Q: What does rev-vdW-DF2 give for NbMoTe4 (P-6m2) (under +2.4% of biaxial strain in the (0001) plane)?
A: The N(E) within ~0.4 eV of EF is 0.445 states/eV per atom.

Task: estimate the LDA result for a neutral molybdenum-site vacancy (VMo) (site 1 of 2) in δ3-molybdenum mononitride (32-atom host supercell).
Answer: N(E) within ~0.4 eV of EF 0.406 states/eV per atom

Q: What does AM05 give for hafnium replacing yttrium (HfY) in intermetallic LiYGa4 (P-6m2) (dopant: Hf, 16.7%) (remark: doubtful)?
A: The N(E) within ~0.4 eV of EF is 0.186 states/eV per atom.

Task: estimate the PBE+D3(BJ) result for Li2Mg (Cmcm).
Answer: N(E) within ~0.4 eV of EF 0.483 states/eV per atom

Q: What does r²SCAN give for niobium replacing vanadium (Nb(V)) in A15 trivanadium silicide (substitution level 1/24)?
A: The N(E) within ~0.4 eV of EF is 1.138 states/eV per atom.

Q: What does PBE give for lead replacing tin (PbSn) (next to 4 Sn) in SiSn (P3m1) (substitution level 1/12)?
A: The N(E) within ~0.4 eV of EF is 0.190 states/eV per atom.

Task: estimate the PBEsol result for titanium replacing zirconium (TiZr) (next to 12 Al, 1 Ca and 3 Zr) in intermetallic SrCaZr2Al8 (R3m) (substitution level 1/8).
Answer: N(E) within ~0.4 eV of EF 0.488 states/eV per atom

Q: What does r2SCAN+SOC give for a neutral tin antisite on the tellurium site (SnTe) in SnCdSeTe (R3m) (28-atom host supercell)?
A: The N(E) within ~0.4 eV of EF is 0.201 states/eV per atom.

Q: What does rSCAN give for Mo3GeSi5 (Cm)?
A: The N(E) within ~0.4 eV of EF is 0.107 states/eV per atom.

Task: estimate the LDA result for P substituting for C in rock-salt ZrC (Fm-3m) (1 in 16).
Answer: N(E) within ~0.4 eV of EF 0.180 states/eV per atom

Q: What does r²SCAN give for palladium replacing nickel (PdNi) in intermetallic NiRu3Al4 (Im-3m) (substitution level 1/4) (remark: doubtful)?
A: The N(E) within ~0.4 eV of EF is 0.480 states/eV per atom.

Q: What does PBE give for Ge7C (P-3m1)?
A: The N(E) within ~0.4 eV of EF is 0.112 states/eV per atom.

Q: What does PBEsol give for intermetallic HfZrNb2W2 (Pmma) (remark: doubtful)?
A: The N(E) within ~0.4 eV of EF is 0.890 states/eV per atom.

Task: estimate the vdW-DF-cx result for a neutral oxygen-site vacancy (VO) (site 1 of 2) in SrPbGe2O6 (P4/mmm) (30-atom host supercell) (remark: doubtful: the average over energy may be far from the value at the Fermi level itself, and can even change the other way).
Answer: N(E) within ~0.4 eV of EF 0.007 states/eV per atom

Q: What does PBEsol give for Mn2P (P-62m)?
A: The N(E) within ~0.4 eV of EF is 0.909 states/eV per atom, the degree of spin polarisation around EF is 20.30 % and the maximum site-projected spin moment is 2.539 μB.
Measurements on it find an ordered moment of 1.68 μB (hexagonal, for Mn, 4.2 K, Mn II site).

Task: estimate the PBEsol result for Rh2CoNiTiAl3 (Amm2).
Answer: N(E) within ~0.4 eV of EF 0.605 states/eV per atom

Q: What does LDA give for NbMoS2Se2 (P3m1) (remark: doubtful: the average over energy may be far from the value at the Fermi level itself, and can even change the other way)?
A: The N(E) within ~0.4 eV of EF is 0.385 states/eV per atom.

Task: estimate the PBE result for SnSi2CGe2 (Imm2).
Answer: N(E) within ~0.4 eV of EF 0.220 states/eV per atom

Q: What does r²SCAN give for intermetallic CoPtAl2 (P4/mmm)?
A: The N(E) within ~0.4 eV of EF is 0.282 states/eV per atom, the degree of spin polarisation around EF is 20.77 % and the maximum site-projected spin moment is 1.005 μB.

Task: estimate the PBEsol result for a neutral O vacancy (next to 1 Nb, 1 Ti and 1 W) in NbWTi2O8 (Cmmm) (24-atom cell).
Answer: N(E) within ~0.4 eV of EF 0.409 states/eV per atom

Task: estimate the PBE result for a neutral copper-site vacancy (VCu) in copper hydride (Cu2H) (C2/m) (36-atom host supercell).
Answer: N(E) within ~0.4 eV of EF 0.173 states/eV per atom

Task: estimate the r²SCAN result for chlorine replacing nitrogen (ClN) (site 3 of 3) in Zr6CN3 (R3) (substitution level 1/12).
Answer: N(E) within ~0.4 eV of EF 0.477 states/eV per atom

Task: estimate the PBE result for intermetallic CoPtNiAl3 (C2/m).
Answer: N(E) within ~0.4 eV of EF 0.511 states/eV per atom, degree of spin polarisation around EF -7.00 % and maximum site-projected spin moment 0.451 μB

Q: What does r²SCAN give for intermetallic HfZrGa (Ima2)?
A: The N(E) within ~0.4 eV of EF is 0.890 states/eV per atom and the Zr2Ga–Hf2Ga mixing energy (I4/mcm endmembers as reference) is 5.266 meV/atom.